Calculated properties

r2SCAN+rVV10 gives titanium-doped Hf<sub>0.5</sub>Zr<sub>0.5</sub>O<sub>2</sub>, antipolar orthorhombic phase (Pbca), dopant concentration 6.25% of cation sites (clamped to the polar phase's (001) plane at -3% biaxial strain, in its own lowest orientation, one quasi-random Hf15Zr15Ti2O64 cell) (remark: not checked against measurements) a calculated band gap (counting any defect levels) of 3.46 eV. LAK on r2SCAN geometries predicts that an In atom (neighbours O at 2.07, 2.08, 2.11, 2.14 and 2.19 Å; nearest metal Ga at 3.14 Å; 5.97 Å from the defect) at an O vacancy holding one H (charge 0; as H on metal; the missing O was bonded to 1 In and 2 Ga; nearest metals In at 2.0 Å, Zn at 2.2 Å, In at 3.1 Å, Ga at 3.2 Å and Ga at 3.2 Å) in amorphous oxide with a metal composition of In:Ga:Zn = 2:3:1 (remark: a learned potential made the glass; this form is never the stable one in HSE06) has a s-like net spin within the atom's PAW radius of 0.001 electrons, a p-electron spin moment of the atom within its PAW sphere of -0.002 electrons and an on-site d spin population (PAW sphere) of -0.001 electrons. r2SCAN predicts that an O atom (bonded to 2 In and 1 Ga; 3.18 Å from the defect) at interstitial H (charge -1; as H on metal; nearest metals Ga at 1.6 Å, Ga at 2.9 Å, Ga at 3.1 Å, In at 3.2 Å and In at 3.2 Å) in amorphous oxide with a metal composition of In:Ga:Zn = 1:4:1 (remark: not checked against measurements; a learned potential made the glass; usually not the lowest form at this charge; includes a lasting rearrangement of the glass; without the cell's charged background, about 0.2 eV higher per unit of positive charge; with the core hole its sign may differ) has a ΔE<sub>B</sub>(O 1s, initial state) with respect to the pristine-film O average of -0.20 eV and an initial-state oxygen 1s core-electron binding energy minus that of the same atom without the defect of -0.07 eV. PBEsol gives carbon-doped Hf<sub>0.5</sub>Zr<sub>0.5</sub>O<sub>2</sub>, antipolar orthorhombic phase (Pbca), dopant concentration 6.25% of cation sites (stress-free, one quasi-random Hf15Zr15C2O64 cell) (remark: not checked against measurements) a calculated band gap (counting any defect levels) of 3.58 eV.